Computed values

According to DFT (r2SCAN), the (10-10) Zn<sub>8</sub>I<sub>2</sub>O<sub>15</sub> surface in No. 162 has a surface energy σ of 0.69 J m-2.
At the DFT (r2SCAN) level, the (310) ordered Ba<sub>0.25</sub>Sr<sub>0.75</sub>O surface in No. 221 shows a surface energy σ of 0.70 J m-2.
At the r2SCAN+rVV10 level, the (10-1) surface of Sr6Bi2Te3 in C2/m shows a surface energy σ of 0.40 J m-2.
At the DFT (r2SCAN) level, the (001) intermetallic CuInPb<sub>2</sub> surface in No. 140 shows a surface energy σ of 0.29 J m-2.
According to r2SCAN+rVV10, the (11-20) K<sub>14</sub>Zn<sub>3</sub>As<sub>6</sub>O surface in No. 148 has a surface energy σ of 0.33 J m-2.
At the DFT (r2SCAN) level, the (20-23) intermetallic ScHf surface in No. 187 shows a surface energy σ of 1.68 J m-2.
According to DFT (r2SCAN), the (11-2) intermetallic V<sub>3</sub>Ni<sub>10</sub>Al surface in No. 12 has a surface energy σ of 2.26 J m-2.
At the DFT (r2SCAN) level, the (001) LiCe<sub>2</sub>AlV<sub>4</sub>O<sub>16</sub> surface in No. 12 (remark: may be polar) shows a surface energy σ of 0.60 J m-2.
At the r2SCAN+U level, the (20-23) facet of copper rhodium oxide (CuRhO<sub>2</sub>) in No. 194 shows a surface energy σ of 1.54 J m-2.
At the r2SCAN+rVV10 level, the (01-12) silver thioaluminate surface in No. 166 shows a surface energy σ of 0.50 J m-2.
At the r2SCAN+rVV10 level, the (211) surface of TlInCl2 in P213 shows a surface energy σ of 0.29 J m-2.
According to DFT (r2SCAN), the (122) NaLi<sub>4</sub>Mg<sub>4</sub>Zn<sub>5</sub>BeAl<sub>5</sub>Te<sub>20</sub> surface in No. 82 (remark: may be polar) has a surface energy σ of 0.42 J m-2.
At the r2SCAN+rVV10 level, the (20-1) facet of thallium gold telluride (Tl<sub>4</sub>Au<sub>3</sub>Te<sub>4</sub>) in No. 12 (remark: perhaps lowered by a distortion) shows a surface energy σ of 0.33 J m-2.
At the DFT (r2SCAN) level, the (310) surface of SmPtSb in F-43m shows a surface energy σ of 1.24 J m-2.
According to DFT (r2SCAN), the (111) facet of zirconium ruthenium telluride (ZrRuTe) in No. 62 has a surface energy σ of 1.11 J m-2.
At the r2SCAN+rVV10 level, the (100) facet of strontium aluminum telluride (SrAl<sub>2</sub>Te<sub>4</sub>) in No. 70 (remark: may be polar) shows a surface energy σ of 0.81 J m-2.
According to DFT (r2SCAN), the (010) orthorhombic lanthanum orthotantalate surface has a surface energy σ of 0.80 J m-2.
At the r2SCAN+rVV10 level, the (10-15) facet of calcium scandium oxide (Ca<sub>2</sub>Sc<sub>2</sub>O<sub>5</sub>) in No. 164 (remark: may be polar) shows a surface energy σ of 1.37 J m-2.
According to DFT (r2SCAN), the (130) La<sub>4</sub>O<sub>5</sub>Te surface in No. 82 (remark: may be polar) has a surface energy σ of 0.92 J m-2.
According to DFT (r2SCAN), the (310) surface of Ti3MoN4 in Pm-3m has a surface energy σ of 1.70 J m-2.
At the DFT (r2SCAN) level, the (111) zirconium tungstate surface in No. 198 shows a surface energy σ of 0.61 J m-2.
At the DFT (r2SCAN) level, the (010) LaY<sub>3</sub>Hf<sub>2</sub>Ta<sub>2</sub>N<sub>10</sub> surface in No. 6 shows a surface energy σ of 1.29 J m-2.
At the DFT (r2SCAN) level, the (11-21) surface of ScHfVMo3C6 in P-6c2 shows a surface energy σ of 2.62 J m-2.
According to DFT (r2SCAN), the (001) surface of Ca3(PO4)2 in P21/c has a surface energy σ of 0.51 J m-2.